Computed values

With r2SCAN+rVV10, we obtain for the band of the bend of CH bonded to two C and Ru (mixed with the C-C stretch of CH bonded to two C and Ru; the highest in wavenumber of 4 such; 2 modes per cell) at the reacting site after the step N-H* + RuCp2 → N-Ru(C5H5)* + CpH on β-Si3N4(0001) surface terminated with 6.0 NH2 and 6.0 NH per nm² (slab model with a cell area of 1.5 nm²) (remark: the product may have lower forms) an assigned motion's contribution to the vibrational band of 56 %.
Calculations on Cl on O's site next to La on Zr's site in monoclinic ZrO2 in P21/c (in its lowest form at each charge) with DFT-HSE06 (remark: its two charges lie on unlike sites or axes; not checked against measurements) yield a trap level E_t − E_v (+2/0) of 0.76 eV, a pressure coefficient of the (+2/0) charge transition level with respect to the valence band edge of -12 meV/GPa and a pressure coefficient of the (+2/0) transition level relative to the conduction band, as depth below the CBM of 9 meV/GPa.
Calculations on Na substituting for In in indium gallium zinc oxide in No. 160 (ordered model, q = -2, n_def = 1×10²⁰ cm⁻³, T = 300 K, BTE-RTA without phonon-carrier scattering) with HSE06 (partly with r2SCAN force constants) + T-matrix and Boltzmann transport (remark: the same calculation in r2SCAN missed its lab check on dopants that give free carriers; the defect's scattering is probably a little low; the change in the bonds probably reaches beyond the atoms calculated; the real, disordered material conducts heat much less well) yield a phonon mean free path at 50% cumulative thermal conductivity of 170 nm.
With HSE06 ΔSCF on r2SCAN+rVV10 geometries, we obtain for an I atom (no bond to the surface; accepting 2 H bonds from N) of reacted SiH2I2 (split into H2ISi (on N) and I (with no bond to the surface)) on Si(100)-(2×1), with one NH2 and one H on each dimer, and every NH2 on the same side of the row (coverage 0.85 per nm²) (remark: not checked against measurements; other products may be lower) an I 3d5/2 binding energy shift relative to I bonded to Si in gas-phase SiH2I2 of -4.28 eV.
With PW6B95-D3(BJ)//ωB97X-D3(BJ), we obtain for the gas-phase abstraction by Cl from Cu(acetylacetonate)2, giving Cu(CH3C(O)CHC(CH2)O)(acetylacetonate) + HCl (acac: acetylacetonate) (remark: the same calculation in ωB97M-V missed its lab check on activation energies) a TS enthalpy relative to isolated reactants (triplet surface, T = 298 K) of -26.7 kJ/mol.
With RPBE//rev-vdW-DF2, we obtain for CH3C(C)CH3* → CH3C(C)CH2* + H* on Al/Ru-terminated RuAl(110) an activation energy (E_a) relative to the adsorbed reactant state of 0.78 eV.
With HSE06-D3(BJ)//r2SCAN+rVV10, we obtain for the reaction O-GeH3* + H2O → O-GeH2(OH)* + H2 (co-reactant's ligand exchange; following O-H* + Ge2H6 → O-GeH3* + GeH4; the grafted Ge is bonded to one O of the surface; GeH3 = germyl) on (101)-oriented alpha-cristobalite SiO2 with a silanol number of 4.9 OH/nm2 (all single silanols) (computational cell spanning 1.63 nm^2) a computed HOMO–LUMO gap of the thin slab before reaction (including surface states) of 7.42 eV, a slab HOMO energy vs. vacuum before reaction of -8.71 eV, a vacuum-aligned lowest empty level of the slab before the surface reaction of -1.28 eV, a computed thin-slab band gap with surface states for the activated complex of 6.05 eV, a computed thin-slab band gap including surface states after the reaction and removal of any gaseous product of 7.53 eV and a highest occupied level of the slab relative to the vacuum level after the reaction and removal of any gaseous product of -8.79 eV.
With r2SCAN molecular dynamics, we obtain for the recoil ejection of H2S from the surface of monolayer MoS2 with 8.6 H per nm² added (T = 0 K, supercell area 1.40 nm², outward normal recoil of the whole H2S species, with its S atom 0.66 Å deeper than the topmost atom and 1 S–Mo bond to the surface) (remark: not checked against measurements) an estimated outward kinetic energy of the ejected H2S after a recoil of 0.1942 eV of 0.25 eV, an estimated outward kinetic energy of the ejected H2S after a recoil of 0.3237 eV of 0.30 eV, an estimated outward kinetic energy of the ejected H2S after a recoil of 0.5395 eV of 0.43 eV and an estimated outward kinetic energy of the ejected H2S after a recoil of 0.8992 eV of 0.69 eV.
With r2SCAN+rVV10, we obtain for the etch step H(g) → H (on the site's neighbour Si), with the surface's Si-Si parted (the first reaction of H• near the Ge-Si back bond of (*Ge)(*Si)(*SiCl)GeCl) on Si0.5Ge0.5(100)-(2×1), with one Cl on each dimer atom (near the site: one Si that starts bonded to Si at 2.35, Si at 2.37, Si at 2.38 and Ge at 2.41 Å, 1.22 nm² cell) (remark: one random arrangement of the alloy; the saddle may be that of another motion) a ΔZPE‡ (relative to the adsorbed state) of 0.01 eV and a zero-point vibrational energy (ZPVE) contribution to the transition state energy relative to isolated reactants of 0.04 eV.
Calculations on a Mo atom (bonded to 5 S at 2.38 to 2.39 Å and 1 Cl at 2.45 Å; bonded to the added Cl; 3.1 Å into the monolayer MoS2 from the other interface) at Cl on S's site with added H (charge +2; 0.6 Å into the monolayer MoS2 from the interface) in a stack of 1L MoS2 covered by amorphous HfO2 with HSE06 ΔSCF on HSE06+D3(BJ) geometries (remark: atoms' shifts narrowly missed their lab check; one small model of the interface) yield a Mo 3d chemical shift relative to the same atom in the absence of the defect of 0.62 eV.
With TASK, we obtain for a near-interfacial O vacancy in the Al2O3/In0.5Ga0.5As(001) heterostructure (As-terminated substrate) (4.6 Å into the amorphous Al2O3 from interface 2, the lower As-terminated (001) face of In0.5Ga0.5As against Al2O3, at a site bonded to 3 Al) (remark: one site in one model; shallow levels aren't counted) a charge state stable throughout the band gap of In0.5Ga0.5As of 0.00 e.
With r2SCAN on r2SCAN+rVV10 geometries, we obtain for a surface Hf atom (bonded to 6 O, and to Cl of the adsorbate; 1.2 Å below the adsorbate-free surface's top heavy atom) beside reacted SiCl4 (split into Cl3Si (on Hf and O) and Cl (on Hf)) on bare m-HfO2(001) surface (0.95 nm⁻² coverage) (remark: the surface is metastable, as it has a lower form; includes a rearrangement of the slab; other products may be lower) a Q_Bader of Hf (ground state) of 2.62 e and a Bader charge of Hf with the core hole (hole charge included) of 2.75 e.
With TASK on r2SCAN geometries, we obtain for R3m InGaZnO4 with Y substituted for 6.25% of the In atoms (7.7×10²⁰ cm⁻³) (layered Ga/Zn ordering, periodically repeated neutral impurities, r2SCAN lattice of the pure host crystal, spin-orbit coupling not included) (remark: not checked against measurements) a ΔE_V on doping (host-core aligned) of 0.000 eV, a spectral weight P_Km(k) of the valence band edge state of 99 %, an Y contribution to the valence band maximum of 0.1 %, an energy shift of the bottom of the conduction band on doping, with the cores of the host atoms lined up of 0.075 eV, an unfolded weight at the conduction band edge E_c of 97 % and an Y character at the bottom of the conduction band of 0.4 %.
With LAK on r2SCAN geometries, we obtain for an O atom (bonded to 2 Ga; to 1 In and 2 Ga without the defect; 1.41 Å from the defect) at interstitial H (charge -1; as a hydroxyl; nearest metals Ga at 2.4 Å, Ga at 2.5 Å, In at 2.6 Å, Ga at 2.8 Å and In at 3.2 Å) in amorphous In-Ga-Zn oxide (In:Ga:Zn = 2:3:1) (remark: such values missed their lab check; a learned potential made the glass; the structure isn't a minimum in HSE06; metals trap two of the electrons, and in HSE06 such forms are almost never as stable as charge +1) a nuclear quadrupole coupling constant C_Q of ¹⁷O of -3.69 MHz.
Calculations on the gas-phase oxidative addition of SiH2Cl2 to Ir(CH2CHCH2)(CO)2 to form Ir(CH2CHCH2)(SiH2Cl)Cl(CO)2 with ωB97M-V//ωB97X-D3(BJ) (remark: this method missed its lab check on transition metals' reaction enthalpies; the path may end in a higher isomer of the product) yield an enthalpy of reaction at 298 K of -44.4 kJ/mol, a reaction Gibbs free energy (T = 100 °C, p = 1 bar) of 23.8 kJ/mol, a reaction Gibbs free energy (T = 200 °C, p = 1 bar) of 42.6 kJ/mol, a reaction Gibbs free energy (T = 300 °C, p = 1 bar) of 61.3 kJ/mol and a reaction Gibbs free energy (T = 400 °C, p = 1 bar) of 79.9 kJ/mol.
Calculations on Cl on O's site next to S on O's site in beta-Ga2O3 in C2/m (charge +1, on the O site with 3 Ga at 1.84 to 1.94 Å, atom: Cl with 3 Ga at 2.26 to 2.47 Å and 3 O at 2.82 to 2.91 Å, part of the defect) with DFT-r2SCAN yield a QTAIM atomic charge of Cl in the ground state of -0.64 e.
Calculations on the surface reaction Si2H6(ads) + F(ads) → SiH3SiH2(ads) + HF(ads) on Mo(321) bearing 10.8 preadsorbed F per nm² (periodic surface cell of 1.11 square nanometres) with rev-vdW-DF2 (remark: this method missed its lab check on clean surfaces' barriers; an adsorbate has partly split; an adsorbed state may be short-lived; it may split as it lands; the barrier may be far too high, as the path may not begin at the reactant's lowest pose) yield a barrier height from the separately adsorbed reactants of 2.36 eV.
Calculations on a SrZrO3-based perovskite alloy with 1 Nb on the Zr sublattice and 1 N on the O sublattice per 8 formula units (lowest-energy configuration found, zero stress, space group P1, pseudocubic axes with a ≤ b ≤ c) with DFT (LDA) (remark: not checked against measurements) yield a lattice constant a of 4.032 Å, a unit cell parameter b of 4.042 Å, a unit-cell edge length c of 4.070 Å, a volume per f.u. of 66.33 Å^3, a mean interoctahedral B–X–B bond angle of 155.0 degrees and a largest departure of a unit-cell angle from 90° of 0.5 degrees.
With DFT-r2SCAN, we obtain for an O atom (bonded to 1 Ga and 2 Zn; 2.82 Å from the defect) (the higher in shift of 2 such) at an O vacancy holding two H (charge 0; as two H on metals; the missing O was bonded to 2 Ga and 1 Zn; nearest metals Ga at 2.0 Å, Zn at 2.0 Å, Ga at 2.3 Å, Ga at 3.2 Å and Ga at 3.2 Å) in amorphous Ga-Zn oxide (Ga:Zn = 2:1) (remark: not checked against measurements; a learned potential made the glass; with the core hole its sign may differ) an O 1s binding energy shift without final-state effects, relative to the O average in the defect-free film of -0.10 eV and a ΔE_B(O 1s, initial state) with respect to the same site in the defect-free cell of 0.07 eV.
With PBE0-D3(BJ), we obtain for the gas-phase reaction Hf(OMe)3(SMe) → Hf(OMe)3 + SMe (remark: not checked against measurements) a reaction entropy at 298 K and 1 bar of 166 J/(mol K).
With harmonic transition-state theory on optB88-vdW//rev-vdW-DF2, we obtain for the conversion of cyclo[C(CF3)CHC(CF3)OSiO]* into SiOC(CF3)(CHC(CF3)(O))* on copper(111) (remark: the same calculation in rev-vdW-DF2 missed its lab check on barriers; only an estimate, as no saddle converged) a log10(k_f/s⁻¹) at 200 °C of 3.0, a log10(k_f/s⁻¹) at 300 °C of 4.7, a log10(k_f/s⁻¹) at 400 °C of 6.0 and a log10 k_r (s⁻¹) for the reverse reaction at 300 °C of 13.1.
With LAK on r2SCAN geometries, we obtain for an O atom (bonded to 3 In and 1 Zn at 1.92 to 2.28 Å) in amorphous InZnO_x (In/Zn = 1/3) (melt-quench model no. 7, without defects) (remark: such values missed their lab check; a learned potential made the glass) a nuclear quadrupole coupling constant C_Q of ¹⁷O of -1.63 MHz.
With DFT-r2SCAN, we obtain for AlSb in F-43m (in shear on (111) along [-1-12], other stresses relaxed) a Cauchy shear stress at 1.4% shear strain of 0.38 GPa, a Cauchy shear stress at 3.5% shear strain of 0.99 GPa, a Cauchy shear stress at 7% shear strain of 2.06 GPa, a Cauchy shear stress at 10.5% shear strain of 3.21 GPa, a Cauchy shear stress at 14% shear strain of 4.39 GPa and a Cauchy shear stress at 17.5% shear strain of 5.58 GPa.
With r2SCAN on r2SCAN+rVV10 geometries, we obtain for the reaction Si-O + NH3 → Si-NH2 + H-O of one molecule with one Si-O bond in amorphous-phase Hf2Si2O5N2 (on average for 3 bonds taken as representative) (remark: the same calculation in r2SCAN+rVV10 missed its lab check on reaction energies; a learned potential made the glass; the search is unsure in glasses with a metal; at some sites it includes a lasting rearrangement of the glass) a reaction energy ΔE referenced to the isolated molecule and the bare glass, negative if favorable of 1.25 eV.
With r2SCAN-D4//ωB97X-D3(BJ), we obtain for gaseous Rh(CH3O)F5 (remark: spin-contaminated; a ground state's spin is unsure) an energy of the quartet relative to the doublet of -21.4 kJ/mol.
Calculations on Cr substituting for Al in wurtzite aluminum nitride in No. 186 (charge 0, spin 3/2, about Cs symmetry, nucleus: Al with 4 N at 1.85 to 1.90 Å, 3.15 Å from the atom with the most spin, mean of 2 alike) with DFT-HSE06 yield an aluminum-27 nuclear quadrupole coupling eQV_zz/h of 1.97 MHz, an electric field gradient asymmetry parameter of 0.89, an integrated spin magnetization in the atom's Voronoi volume of 0.014 electrons, an atomic s spin population ρ_s (PAW sphere) of 0.002 electrons, a p-orbital spin population in the atom's PAW sphere of 0.003 electrons and a d-projected spin magnetization within the atom's PAW sphere of 0.003 electrons.
With PBEsol on r2SCAN+rVV10 geometries, we obtain for a Pca2_1 Hf0.5Zr0.5O2(111) ferroelectric capacitor with Ir(111) electrodes under short-circuit boundary conditions (6 cation planes thick, ordered alloy, fcc Ir strained to fit the film, abrupt single-domain model, polarization counted from cubic fluorite, with 1/2 O removed for each outermost cation at its top interface, polarized away from the top interface) (remark: not checked against measurements) an out-of-plane electric field E_z inside the film (negative if antiparallel to P) of 1.7 MV/cm.
Calculations on a Cl atom (bonded to 2 Ga of the surface) of reacted Si2Cl6 (split into Cl4Si2 (on Ga and N) and 2 × Cl (on Ga)) on bare GaN(10-10) (coverage 1.01 per nm²) with HSE06 ΔSCF on r2SCAN+rVV10 geometries (remark: its lab check passed, but had no case like this; other products may be lower) yield a Cl 2p3/2 binding energy (referenced to the vacuum level of the adsorbate-free surface, calibrated to one measured line) of 203.93 eV.
With DFT-r2SCAN, we obtain for V_In with 2 added H near the a-HfO2/a-In2O3 interface (0.8 Å deep in a-In2O3, measured from interface 1) (remark: one site in one model; a metastable level in HSE06; the glass itself may hold the carrier; the same calculation in HSE06 missed its lab check) an ε(0/-1) − E_VBM, a-In2O3 of 0.28 eV.
With DFT-r2SCAN, we obtain for an In atom (bonded to 6 O; 3.68 Å from the defect) at interstitial H (charge -1; as H on metal; nearest metals Zn at 1.6 Å, Zn at 1.8 Å, Zn at 2.5 Å, In at 2.9 Å and Zn at 3.3 Å) in amorphous InZnO_x (In/Zn = 1/2) (remark: not checked against measurements; a learned potential made the glass; usually not the lowest form at this charge; without the cell's charged background, about 0.2 eV higher per unit of positive charge; with the core hole its sign may differ) an In 1s binding energy shift without final-state effects, relative to the In average in the defect-free film of -0.03 eV and a ΔE_B(In 1s, initial state) with respect to the same site in the defect-free cell of -0.18 eV.
With r2SCAN+rVV10, we obtain for the reaction Si-H + CH3OH → Si-OCH3 + H2 of one molecule with one Si-H bond in silicon (amorphous, hydrogenated, 10 at.% H, cell formula H12Si108) (at one 1.5 Å bond picked for a low transition state, with the attacked Si bonded to H at 1.50, Si at 2.35, Si at 2.45 and Si at 2.49 Å, and the leaving H to 1 Si, with the molecule beside it, before it reacts) (remark: a learned potential made the glass) a Si–H distance (attacked atom to leaving atom) of 1.50 Å, a d(Si–O) between the attacked atom and the O from the molecule of 3.15 Å, a distance d(O–H) between the molecule's O and the H being transferred of 0.97 Å and a H···H separation (leaving atom to transferred atom) of 3.44 Å.
With optB86b-vdW on r2SCAN geometries, we obtain for La substituting for Ru in RuTi in No. 221 (Δμ_i ≤ 0 and vacancy E_f ≥ 0 as the only bounds on the rich limits, no limits from other compounds) (remark: not checked against measurements; may not be converged with the cell's size) a La impurity formation energy in the Ru-rich limit, referenced to bulk La of 5.37 eV and a La impurity formation energy in the Ti-rich limit, referenced to bulk La of 3.84 eV.